Simulation summary

- V_Ga near the interface of SiO$_2$ on the polar faces of Al$_{0.25}$Ga$_{0.75}$N, in Al$_{0.25}$Ga$_{0.75}$N, 1.2 Å from interface 2 (Al$_{0.25}$Ga$_{0.75}$N (000$\bar{1}$), N face, against SiO$_2$), 4 N neighbours: TASK (remark: one site in one model; includes a wider rearrangement of the stack; not converged with the cell's size; the same calculation in HSE06 missed its lab check) effective correlation energy U (charge +1) -0.35 eV
- nitrogen on the oxygen site near the interface of a-HfO$_2$ on a-InGa$_3$Zn$_2$O$_8$, at a depth of 5.5 Å in amorphous HfO$_2$ from interface 1, 4-fold coordinated by Hf: HISS (remark: one site in one model; includes a wider rearrangement of the stack; not converged with the cell's size; the same calculation in HSE06 missed its lab check) effective correlation energy U (charge +4) 0.79 eV, effective correlation energy U (charge +3) -0.47 eV
- vacant As site close to the coherent, pseudomorphic In$_{0.5}$Ga$_{0.5}$P/GaAs(001) interface, 2.1-Å depth into GaAs relative to interface 1, bonded to 4 Ga atoms: DFT-HSE06 (remark: one site in one model; the defect moves or rebonds away from this site; includes a wider rearrangement of the stack; not converged with the cell's size; this method missed its lab check) effective correlation energy U (charge -2) -0.49 eV
- H_i near HfO$_2$/In-terminated InP(001), 6.2 Å into the InP from interface 2, the lower cation-terminated (001) face of InP against HfO2, bonded to 1 P at charge +1, bonded to 1 In at charge -1: TASK (remark: one site in one model; its depth differs with its charge; the same calculation in HSE06 missed its lab check) effective correlation energy U (charge 0) -0.87 eV
- near-interfacial As atom occupying one Si site in a stack of SiO$_2$ on the polar planes of 4H-SiC, 2.5 Å into the amorphous SiO2 from interface 2, the C face, (000-1), of 4H-SiC against SiO2, at a site bonded to 1 C + 3 O: DFT-HSE06 (remark: one site in one model; its depth differs with its charge; this method missed its lab check) effective correlation energy U (charge 0) 0.47 eV
- Ga vacancy near the interface of coherently strained Al$_{0.25}$Ga$_{0.75}$N on GaN(0001), in GaN, 4.2 Å from interface 2 (GaN (000$\bar{1}$), N face, against Al$_{0.25}$Ga$_{0.75}$N), 4 N neighbours: TASK (remark: one site in one model; the defect moves or rebonds away from this site; a broken-symmetry spin state; the same calculation in HSE06 missed its lab check) effective correlation energy U (charge +1) 0.42 eV
- N on O's site near the interface of amorphous SiO2 on amorphous InGaZnO4, 1.3 Å into the amorphous SiO2 from interface 1, at a site bonded to 2 Si + 1 Zn: TASK (remark: one site in one model; the same calculation in HSE06 missed its lab check) effective correlation energy U (charge 0) 1.31 eV
- near-interfacial nitrogen vacancy in the SiO$_2$/GaN(1$\bar{1}$00) system, 1.7-Å depth into GaN relative to interface 1, bonded to 4 Ga atoms: DFT-HSE06 (remark: one site in one model; includes a wider rearrangement of the stack; this method missed its lab check) effective correlation energy U (charge -1) 1.28 eV, effective correlation energy U (charge -2) 0.24 eV
- interstitial H near the interface of orthorhombic HfO2(100) on amorphous SiO2, 4.0 Å into the orthorhombic HfO2 from interface 2, bonded to 1 O at charge +1, bonded to 3 Hf at charge -2: DFT-HSE06 (remark: one site in one model; the H stays a proton, with its electrons on the stack's own atoms; this method missed its lab check) effective correlation energy U (charge 0) -2.87 eV
- interstitial-type O defect near the boundary of non-crystalline ZrO$_2$ on non-crystalline Al$_2$O$_3$, amorphous ZrO$_2$ layer, 3.2 Å away from interface 2, bonded to 2 oxygen when the charge is +2 and to 3 zirconium when it is -2: HISS (remark: one site in one model; its depth differs with its charge; the same calculation in HSE06 missed its lab check) effective correlation energy U (charge +1) 0.27 eV
- interstitial H near the Al$_2$SiO$_5$/GaN(0001) interface, in a-Al$_2$SiO$_5$, 2.8 Å from interface 2 with the N face (000$\bar{1}$) of GaN, relaxed with 1 O bond(s) at charge +1 and 1 Al bond(s) at charge -1: TASK (remark: one site in one model; not converged with the cell's size; its depth differs with its charge; the same calculation in HSE06 missed its lab check) effective correlation energy U (charge 0) -3.05 eV
- interstitial-type O defect near the boundary of non-crystalline Al$_2$O$_3$ on non-crystalline InGaZn$_4$O$_7$, z = 0.1 Å into a-Al$_2$O$_3$ (z = 0 at interface 1), nearest bonded atoms 2 O at q = +2, 2 Al and 3 Zn at q = -2: TASK (remark: one site in one model; not converged with the cell's size; its depth differs with its charge; the same calculation in HSE06 missed its lab check) effective correlation energy U (charge +1) 0.42 eV
- V_Ga near the interface of Si$_3$N$_4$ on the polar faces of Al$_{0.25}$Ga$_{0.75}$N, in Al$_{0.25}$Ga$_{0.75}$N, 3.9 Å from interface 2 (Al$_{0.25}$Ga$_{0.75}$N (000$\bar{1}$), N face, against Si$_3$N$_4$), 4 N neighbours: DFT-HSE06 (remark: one site in one model; a nearby site is lower; a lower state of another sort isn't counted; the defect moves or rebonds away from this site; not converged with the cell's size; this method missed its lab check) effective correlation energy U (charge -2) 0.70 eV
- interstitial H near the interface of Al2O3 on cation-terminated In0.5Ga0.5As(001), 0.1 Å into the amorphous Al2O3 from interface 1, the upper cation-terminated (001) face of In0.5Ga0.5As against Al2O3, bonded to 1 O at charge +1, bonded to 1 O at charge -1: DFT-r2SCAN (remark: one site in one model; the H stays a proton, with its electrons on the stack's own atoms; its depth differs with its charge; the same calculation in HSE06 missed its lab check) effective correlation energy U (charge 0) -0.33 eV
- nitrogen on the oxygen site near the interface of a-Al$_2$O$_3$ on a-InGa$_3$Zn$_2$O$_8$, site with 2 Ga and 2 Zn neighbors in amorphous InGa$_3$Zn$_2$O$_8$, 2.5 Å away from interface 1: HISS (remark: one site in one model; includes a wider rearrangement of the stack; the same calculation in HSE06 missed its lab check) effective correlation energy U (charge 0) -0.09 eV
- an O vacancy near the interface of Al2O3 on In-terminated InP(001), 5.8 Å into the amorphous Al2O3 from interface 1, the upper cation-terminated (001) face of InP against Al2O3, at a site bonded to 3 Al: TASK (remark: one site in one model; a nearby site is lower; a lower state of another sort isn't counted; not converged with the cell's size; a lower structure may be missing; the same calculation in HSE06 missed its lab check) effective correlation energy U (charge +1) -1.04 eV
- V_S near the a-SiO$_2$/1L-MoS$_2$ interface, 1.5 Å into monolayer MoS$_2$ from interface 1, site bonded to 3 Mo: TASK (remark: one site in one model; a nearby site is lower; a lower state of another sort isn't counted; includes a wider rearrangement of the stack; not converged with the cell's size; a broken-symmetry spin state; the same calculation in HSE06 missed its lab check) effective correlation energy U (charge -1) 0.70 eV
- nitrogen on the oxygen site near the interface of a-Al$_2$O$_3$ on a-In$_3$GaZn$_2$O$_8$, 6.9 Å from interface 1 in a-In$_3$GaZn$_2$O$_8$, coordinated by 1 Ga, 1 In and 2 Zn: DFT-HSE06 (remark: one site in one model; includes a wider rearrangement of the stack; not converged with the cell's size; its depth differs with its charge; this method missed its lab check) effective correlation energy U (charge +4) -0.05 eV, effective correlation energy U (charge +3) 0.26 eV
- Ge vacancy near the Al$_2$O$_3$/Ge(001) interface, site coordinated to 4 Ge in the Ge layer, 7.6 Å below its upper (001) interface with Al$_2$O$_3$ (interface 1): DFT-HSE06 (remark: one site in one model; not converged with the cell's size; this method missed its lab check) effective correlation energy U (charge -1) 0.12 eV
- Ga vacancy near the interface of coherently strained Al$_{0.5}$Ga$_{0.5}$N on GaN(0001), 6.2 Å into the GaN from interface 1 (Ga-face (0001) GaN against Al$_{0.5}$Ga$_{0.5}$N), site bonded to 4 N: TASK (remark: one site in one model; a broken-symmetry spin state; the same calculation in HSE06 missed its lab check) effective correlation energy U (charge 0) 0.81 eV
- an O vacancy near the interface of amorphous La2O3 on amorphous HfO2, 5.2 Å into the amorphous HfO2 from interface 2, at a site bonded to 3 Hf: DFT-HSE06 (remark: one site in one model; includes a wider rearrangement of the stack; not converged with the cell's size; a lower structure may be missing; this method missed its lab check) effective correlation energy U (charge +1) -0.44 eV
- N on O's site near the interface of SiO2 on Si(001), at a depth of 1.3 Å in amorphous SiO$_2$ from interface 2, 2-fold coordinated by Si: HISS (remark: one site in one model; includes a wider rearrangement of the stack; the same calculation in HSE06 missed its lab check) effective correlation energy U (charge 0) 0.50 eV
- Ga dangling bond back-bonded to three N atoms near the Si$_3$N$_4$/GaN(1$\bar{1}$00) interface, 0.6 Å from interface 1 on the GaN side: DFT-r2SCAN (remark: one site in one model; the same calculation in HSE06 failed its lab check on Si and SiC) effective correlation energy U (charge 0) 0.56 eV
- V_O near the a-Y$_2$O$_3$/a-SiO$_2$ interface, at a depth of 3.7 Å in amorphous Y$_2$O$_3$ from interface 1, 3-fold coordinated by Y: DFT-HSE06 (remark: one site in one model; a lower structure may be missing; this method missed its lab check) effective correlation energy U (charge +1) 0.29 eV